With a mean-field microkinetic model on optB88-vdW//rev-vdW-DF2 (worse than guessing on published processes), we obtain for thermal atomic layer deposition of Mo3Si from MoO2Cl2, followed by SiCl4 and then H2, on the Si-terminated Mo3Si(110) surface (doses: 10 Pa for 2 s then 100 Pa for 10 s then 100 Pa for 10 s, with 5 s purges) (remark: this model missed its lab check; saturation is unsure, as dense layers rebuild the surface; no growth of Mo3Si, with solid SiO2 favoured; that may be false, as this functional puts deposition too far uphill; not yet steady) a net Mo growth per cycle at 100 °C of 0.00 atoms/nm² and a net Si growth per cycle at 100 °C of 0.00 atoms/nm².

With HSE06-D3(BJ)//r²SCAN+rVV10, we obtain for the reaction Al(C2H5)* + 2 F* → Al vacancy + AlF2(C2H5)(g) at a top Al atom (originally bonded to 5 F) on a-AlF3 (1.39 nm² cell) (remark: not checked against measurements; one site of one small amorphous model) a desorption energy of the etching product of 3.82 eV.

Calculations on the second intermediate in the aqueous cleavage of the Ge-Ge bond of Ge(OH)3-GeH3 (a cluster model of germanium) by water (3 further explicit waters, in pure water, associative path; at this point: with the bond broken and a new group on the center) with B3LYP-D4/C-PCM yield a distance between the central Ge and the leaving Ge of 4.201 Å.

With PBEsol on HSE06 geometries, we obtain for H at an interstitial site adjacent to a missing Zn atom in ZnO (charge +1, spin 1, about Cs symmetry, nucleus: Zn with 4 O at 1.94 to 2.01 Å, 2.01 Å from the atom with the most spin, mean of 2 alike, the higher in isotropic coupling's size of 2 such) a C_Q(⁶⁷Zn) of 11.7 MHz and a local spin population from Voronoi analysis of 0.017 electrons.

Calculations on the layered Ruddlesden-Popper perovskite Ba4Zr3O10 (stress-free, space group Cmce, the ideal Ruddlesden-Popper cell's axes a ≤ b) with DFT-PBEsol (remark: the same calculation in PBEsol on the r2SCAN+rVV10 structure missed its lab check; its symmetry isn't settled) yield a high-frequency dielectric constant along a of 4.75, a clamped-ion permittivity along the b axis of 4.75 and an ε_∞ along c of 4.77.

With DFT (r2SCAN), we obtain for an O atom (bonded to 1 In, 2 Ga and 1 Zn; 3.86 Å from the defect) at an O vacancy holding one H (charge +1; as H on metal; the missing O was bonded to 2 Ga and 2 Zn; nearest metals Zn at 1.7 Å, Ga at 1.7 Å, Ga at 2.3 Å, Zn at 2.6 Å and Zn at 3.6 Å) in amorphous InGaZnO4 (remark: not checked against measurements; a learned potential made the glass; without the cell's charged background, about 0.2 eV higher per unit of positive charge; with the core hole its sign may differ) an initial-state O 1s core-level shift (CLS) from the mean O binding energy in the defect-free film of 0.48 eV and an initial-state O 1s core-level binding energy shift relative to the same atom in the defect-free structure of 0.25 eV.

Calculations on 2H-MoS2 (space group P63/mmc) with Nb replacing 4.17% of the Mo atoms (7.7×10²⁰ cm⁻³) (bulk layered crystal, periodic array of neutral dopants, at the undoped r2SCAN+rVV10 lattice, no spin-orbit coupling) with TASK on r²SCAN+rVV10 geometries (remark: not checked against measurements) yield a zone-folding-corrected Fermi velocity ratio v_F(doped)/v_F(undoped band) of 0.97, an unfolded spectral weight at the Fermi level of 88 %, a Nb-projected weight of the band at E_F of 5.5 % and a replaced-atom character of the undoped band at the Fermi surface of 2.9 %.

Calculations on Ta-covered Al3Ta(110) surface with Al termination (atomic Ta adlayer) (1.4 nm² cell) with rev-vdW-DF2 (remark: the surface itself rearranges) yield a work function of the adsorbate-covered surface at 17.9 per nm² of 4.11 eV and an average net Bader charge on each adsorbate at 17.9 nm^-2 of -0.14 e.

Calculations on oxygen vacancy in amorphous mixed In–Zn oxide, metal ratio In:Zn = 5:1 with HSE06 + transition-state theory with r²SCAN prefactors (remark: a learned potential made the glass; not checked against measurements) yield a standard deviation across samples of the Arrhenius activation energy of defect diffusion, charge state +2, 100 to 400 °C of 0.19 eV.

With ωB97M-V/SMD//B3LYP-D4, we obtain for the transition state in the aqueous cleavage of the Si-N bond of Si(OH)2-NH in the ring Si(OH)2NH(SiH2NH) (a cluster model of silicon nitride) by HF (3 further explicit waters, etchant at 1 mol/L, direct path with no adduct; at this point: Si-F forms and Si-N breaks) a Wiberg bond index (WBI) for the Si-N bond to the departing group of 0.53, a q_IAO(central Si) of 1.85 e, an IAO charge q(N) of the leaving atom of -0.96 e and a Wiberg index of the developing Si···F bond of 0.17.

With CCSD(T)//ωB97X-D3(BJ), we obtain for the gas-phase reaction e + W(O)H → WH + O⁺ + 2e (remark: not checked against measurements; some of this molecule's thresholds have a large triples correction) a thermochemical threshold E_th(0 K) of 20.68 eV.

Calculations on an O vacancy with added H near the interface of amorphous HfO2 on amorphous In2O3 (2.0 Å into the amorphous HfO2 from interface 1) with DFT (r2SCAN) (remark: one site in one model; one charge is only metastable; the passivant doesn't stay bonded at the defect; the same calculation in HSE06 missed its lab check) yield a thermodynamic transition level ε(+3/+1) relative to the valence band maximum of amorphous In2O3 of 2.18 eV.

Calculations on interstitial Hf in monoclinic HfO2 (net spin 1 μB at charge +1 and 0 μB at charge 0, in a metastable form at charge +1) with HISS (remark: such barriers missed their lab check, and real ones can be far lower) yield a classical electron capture barrier at charge +1 from the configuration coordinate diagram of 0.06 eV and a Marcus barrier for electron capture in charge state +1 of 0.04 eV.

Calculations on Al on Si's site next to C on Si's site in α-quartz SiO2 [P3221] (charge +1, spin 1, about C1 symmetry, nucleus: O with 1 Si at 1.60 Å and 1 Al at 1.68 Å, 5.17 Å from the atom with the most spin) with hybrid DFT (HSE06) yield an a_iso(¹⁷O) of -2.73 MHz, a ¹⁷O anisotropic HFCC A_aniso (A∥ = A_iso + 2A_aniso) of -6.91 MHz, a ¹⁷O quadrupole coupling constant of -3.58 MHz, a η_EFG of 0.72, a local spin population from Voronoi analysis of 0.081 electrons and a net s-electron spin within the atom's projector augmented-wave sphere of 0.001 electrons.

Calculations on a Ni dopant on a N site in TiAlN2 [I4_1/amd] (an ordered alloy) with RPBE on r²SCAN geometries (remark: not checked against measurements) yield a solution energy of Ni relative to bulk Ni and N2 of 6.11 eV.

Calculations on Zn migration by the vacancy mechanism in NiAl [Pm-3m] (on Al's site, paired with a vacancy of Al) with DFT (r2SCAN) yield a Q_B(Zn, TS) from Bader charge analysis of 0.17 e, a local magnetic moment on Zn in the transition state of 0.0 Bohr magnetons, a relaxation volume ΔV_rel at the transition state of -0.4 Å³, a minimum Zn-Ni distance at the transition state of 2.48 Å and a minimum Zn-Al distance at the transition state of 2.80 Å.